Calculated properties

1. Cu2CrTe4 (I-42m, #121): r2SCAN+rVV10 first-neighbor distance r(Cr–Te) 2.54 Å, first-neighbor distance r(Cu–Te) 2.54 Å
2. Cs3FeO4 (Imm2, #44): r2SCAN+U average volume per atom 23.3 Å3/atom
3. Na2AgTiF8 (Cmmm, #65): DFT (r2SCAN) Vzz at the Na nucleus -0.41 ×10²¹ V/m², ηQ(Na) 0.53, Na NQCC (absolute value) 1.03 MHz, frequency of the uppermost Na NQR line 0.536 MHz, Vzz at the Ag nucleus 8.82 ×10²¹ V/m², ηQ(Ag) 0.51
4. LaScPd6 (P4/mmm, #123): DFT (r2SCAN) unscreened Drude ħω_p 3.92 eV, lowest plasmon excitation energy 9.70 eV, αs (opaque sample) 50 %, light transmittance τv of a 10 nm layer 16 %, spectral width of the hyperbolic regime 0.00 eV, mean ε2 over 800–2500 nm (interband only, no Drude term) 8.4
5. NASICON-type KZr2(AsO4)3: r2SCAN shifted to the HSE06 gap long-wavelength index of refraction 1.69, optical permittivity ε_opt 2.84, refractive index at 589 nm 1.71, long-wavelength birefringence 0.018, birefringence (λ = 589 nm) 0.019, Vd 45
6. CuIn2 (Fm-3m, #225): DFT (r2SCAN) (remark: metallic, and in good metals electrons carry most of the heat) κe (Wiedemann–Franz, 300 K) 150 W/m·K, bulk modulus divided by modulus of rigidity 2.09, longitudinal sound velocity 3.84 km s⁻¹, transverse wave speed cT 2.08 km s⁻¹, average sound velocity 2.32 km s⁻¹, Debye temperature TD 251 K, minimum lattice thermal conductivity κ_min 0.59 W/m·K
7. MgIrCuZn (Pmmm): DFT (r2SCAN) wavelength of the dip in reflectivity 490 nm, R_min at the reflectivity dip 48 %
8. La12Fe6Ga (Im-3, #204): DFT (r2SCAN) density of states at the Fermi energy 0.99 per eV per atom